- gas-phase reaction HfCl3(OiPr) → HfCl3(OH) + propene: PBE0-D3(BJ) (remark: not checked against measurements) reaction enthalpy at 298 K 87.1 kJ/mol, reaction entropy at 298 K and 1 bar 169 J/(mol K)
- the gas-phase reaction Al(N(CH3)2)(CH3)2 → AlH(CH3)2 + CH3NCH2: RPBE//PBE0-D3(BJ) (remark: the same calculation in ωB97M-V missed its lab check) reaction enthalpy at 298 K 147.5 kJ/mol
- gas-phase reaction La(NMe2)3 → LaH(NMe2)2 + MeN=CH2: ωB97M(2)//PBE0-D3(BJ) (remark: not checked against measurements) reaction enthalpy at 298 K 190.4 kJ/mol
- insertion RhCl₃(g) + SiH₂(g) → Rh(SiH₂Cl)Cl₂(g): ωB97M-V//ωB97X-D3(BJ) (remark: this method missed its lab check on transition metals' reaction enthalpies; a ground state's spin is unsure) reaction enthalpy at 298 K -409.5 kJ/mol, Gibbs energy of reaction at 100 °C and 1 bar -356.3 kJ/mol, Gibbs energy of reaction at 200 °C and 1 bar -341.4 kJ/mol, Gibbs energy of reaction at 300 °C and 1 bar -326.6 kJ/mol, Gibbs energy of reaction at 400 °C and 1 bar -311.8 kJ/mol
- gas-phase reaction Co(EtCp)2 → Co + [CH3][CH2][C]1[CH][CH][CH]([CH]2[CH][CH][CH][C]2[CH2][CH3])[CH]1: PBE0-D3(BJ) (remark: not checked against measurements; a ground state's spin is unsure) reaction enthalpy at 298 K 391.8 kJ/mol, reaction entropy at 298 K and 1 bar 156 J/(mol K)
- the gas-phase silylation IrCp(CO)2 + SiH4 → Ir(SiH3)(CO)2 + CpH: CCSD(T)//ωB97X-D3(BJ) (remark: not checked against measurements) reaction enthalpy at 298 K 156.3 kJ/mol
- gas-phase reaction Si2H6 + H2O → SiH3(OH) + SiH4: r2SCAN-D4//PBE0-D3(BJ) (remark: not checked against measurements) reaction enthalpy at 298 K -78.2 kJ/mol
- gas-phase reaction MoOCl4 + Si(NH2)(OSiH3)3 → MoO(NHSi(OSiH3)3)Cl3 + HCl, second reactant: a molecular model of an amino group on oxide; surface modeled: silicon oxynitride: ωB97M-V//ωB97X-D3(BJ) (remark: not checked against measurements; the new group bends back onto the metal, which a surface may not allow) reaction enthalpy at 298 K -29.6 kJ/mol, Gibbs energy of reaction at 100 °C and 1 bar -1.7 kJ/mol, Gibbs energy of reaction at 200 °C and 1 bar 5.3 kJ/mol, Gibbs energy of reaction at 300 °C and 1 bar 12.0 kJ/mol, Gibbs energy of reaction at 400 °C and 1 bar 18.5 kJ/mol
- the gas-phase reaction Al(CH3CH(CH2)CH3)2(Me-amd) → Al(CH3CH(CH2)CH3)(Me-amd)(CH3) + CH3CHCH2, Me-amd: N,N'-dimethylacetamidinate: rev-vdW-DF2//PBE0-D3(BJ) (remark: the same calculation in ωB97M-V missed its lab check) reaction enthalpy at 298 K 74.6 kJ/mol
- protonolysis channel of the gas-phase PtCl₂(CO)₂ + (CH₃)₃CNH₂ reaction leading to Pt((CH₃)₃CNH)Cl(CO)₂ + HCl: r2SCAN-D4//ωB97X-D3(BJ) (remark: the same calculation in ωB97M-V missed its lab check on transition metals' reaction enthalpies) reaction enthalpy at 298 K 70.5 kJ/mol
- gas-phase reaction MoHCl3(PMe3)2 → MoCl2(PMe3)2 + HCl: PBE0-D3(BJ) (remark: not checked against measurements; a ground state's spin is unsure) reaction enthalpy at 298 K 156.8 kJ/mol, reaction entropy at 298 K and 1 bar 168 J/(mol K)
- gas-phase reaction TaCl4(NEt2) → TaCl4(NHEt) + C2H4: ωB97M-V//PBE0-D3(BJ) (remark: not checked against measurements) reaction enthalpy at 298 K 81.3 kJ/mol, Gibbs energy of reaction at 298 K and 1 bar 30 kJ/mol, Gibbs energy of reaction at 500 K and 1 bar -6 kJ/mol, Gibbs energy of reaction at 700 K and 1 bar -42 kJ/mol
- gas-phase reaction Zn(OEt)2 + H2S → Zn(OEt)(SH) + EtOH: ωB97M-V//PBE0-D3(BJ) (remark: not checked against measurements) reaction enthalpy at 298 K -59.4 kJ/mol, Gibbs energy of reaction at 298 K and 1 bar -69 kJ/mol, Gibbs energy of reaction at 500 K and 1 bar -76 kJ/mol, Gibbs energy of reaction at 700 K and 1 bar -84 kJ/mol
- gas-phase abstraction Ru(cymene)(tmm) + CH3 → Ru(cyclo[C(C(CH3)2)CHCHC(CH3)CHCH])(tmm) + CH4, cymene: p-cymene, tmm: trimethylenemethane: PBE0-D3(BJ)//ωB97X-D3(BJ) (remark: the same calculation in ωB97M-V missed its lab check on transition metals' reaction enthalpies) reaction enthalpy at 298 K -79.4 kJ/mol
- gas-phase reaction Si(NHMe)4 → SiH(NHMe)3 + HN=CH2: ωB97M(2)//PBE0-D3(BJ) (remark: not checked against measurements) reaction enthalpy at 298 K 178.4 kJ/mol
- vapor-phase conversion of ScBr₃ and AlH(CH₃)₂ into ScHBr₂ and Al(CH₃)₂Br by exchange of ligands: CCSD(T)//ωB97X-D3(BJ) (remark: not checked against measurements) reaction enthalpy at 298 K 55.2 kJ/mol
- the gas-phase ligand exchange SiHCl3 + Zn(C2H5)2 → SiCl3CH2CH3 + ZnH(C2H5): PBE0-D3(BJ)//ωB97X-D3(BJ) (remark: not checked against measurements) reaction enthalpy at 298 K -49.0 kJ/mol
- gas-phase reaction SiCl(CH3)3 + Si(NH2)4 → Si(CH3)3(NH2) + SiCl(NH2)3, second reactant: a molecular model of an amino group; surface modeled: silicon nitride: CCSD(T)//ωB97X-D3(BJ) (remark: not checked against measurements) reaction enthalpy at 298 K 15.8 kJ/mol
- gas-phase reaction Ti(OtBu)4 + NH3 → Ti(NH2)(OtBu)3 + tBuOH: ωB97M(2)//PBE0-D3(BJ) (remark: not checked against measurements) reaction enthalpy at 298 K 79.2 kJ/mol
- formation of PtH(CH₃O)(CH₃)₂ from Pt(CH₃)₂ and CH₃OH by gas-phase oxidative addition: PBE0-D3(BJ)//ωB97X-D3(BJ) (remark: the same calculation in ωB97M-V missed its lab check on transition metals' reaction enthalpies) reaction enthalpy at 298 K -2.2 kJ/mol
- gas-phase protolysis MoH2Cp2 + N2H4 → MoH2(NH2NH)Cp + CpH: PW6B95-D3(BJ)//ωB97X-D3(BJ) (remark: the same calculation in ωB97M-V missed its lab check on transition metals' reaction enthalpies) reaction enthalpy at 298 K 150.1 kJ/mol
- gas-phase reaction Si(NEt2)(OMe)3 → Si(NHEt)(OMe)3 + C2H4: r2SCAN-D4//PBE0-D3(BJ) (remark: not checked against measurements) reaction enthalpy at 298 K 76.7 kJ/mol
- gas-phase reaction AlH2(MeCp) → AlH + cyclo[C(CH3)CHCH2CHCH]: r2SCAN-D4//PBE0-D3(BJ) (remark: not checked against measurements) reaction enthalpy at 298 K 230.2 kJ/mol
- the gas-phase reaction HfCl4 + H2O → HfCl3(OH) + HCl: CCSD(T)//PBE0-D3(BJ) (remark: not checked against measurements) reaction enthalpy at 298 K 6.7 kJ/mol
- the gas-phase insertion TaCl5 + SiCl2 → Ta(SiCl3)Cl4: PW6B95-D3(BJ)//ωB97X-D3(BJ) (remark: the same calculation in ωB97M-V missed its lab check on transition metals' reaction enthalpies) reaction enthalpy at 298 K -116.5 kJ/mol
- gas-phase reaction Si(NHMe)(OMe)3 → SiH(OMe)3 + HN=CH2: PBE0-D3(BJ) (remark: not checked against measurements) reaction enthalpy at 298 K 191.6 kJ/mol, reaction entropy at 298 K and 1 bar 164 J/(mol K)
- protonolysis channel of the gas-phase TaCl₅ + CH₃CH(CH₃)OH reaction leading to Ta(CH₃CH(CH₃)O)Cl₄ + HCl: CCSD(T)//ωB97X-D3(BJ) (remark: the same calculation in ωB97M-V missed its lab check on transition metals' reaction enthalpies) reaction enthalpy at 298 K -49.1 kJ/mol
- formation of W(NH₂)(OH)F₄ from WOF₄ and NH₃ via gas-phase addition: ωB97M-V//ωB97X-D3(BJ) (remark: not checked against measurements) reaction enthalpy at 298 K 5.5 kJ/mol, Gibbs energy of reaction at 100 °C and 1 bar 59.2 kJ/mol, Gibbs energy of reaction at 200 °C and 1 bar 73.5 kJ/mol, Gibbs energy of reaction at 300 °C and 1 bar 87.4 kJ/mol, Gibbs energy of reaction at 400 °C and 1 bar 101.0 kJ/mol
- gas-phase reaction GaCl2(StBu) → GaCl2(SH) + Me2C=CH2: PBE0-D3(BJ) (remark: not checked against measurements) reaction enthalpy at 298 K 85.0 kJ/mol, reaction entropy at 298 K and 1 bar 190 J/(mol K)
- gas-phase reaction Si(NMe2)3(OEt) → SiH(NMe2)3 + MeCHO: ωB97M(2)//PBE0-D3(BJ) (remark: not checked against measurements) reaction enthalpy at 298 K 180.7 kJ/mol
- gas-phase reaction CH3CHCHCCH → CH3CCCCH + H2: PBE0-D3(BJ) (remark: not checked against measurements) reaction enthalpy at 298 K 175.6 kJ/mol, reaction entropy at 298 K and 1 bar 113 J/(mol K)
- gas-phase reaction GaF3 + H2S → GaF2(SH) + HF: ωB97M-V//PBE0-D3(BJ) (remark: not checked against measurements) reaction enthalpy at 298 K -23.4 kJ/mol, Gibbs energy of reaction at 298 K and 1 bar -24 kJ/mol, Gibbs energy of reaction at 500 K and 1 bar -25 kJ/mol, Gibbs energy of reaction at 700 K and 1 bar -27 kJ/mol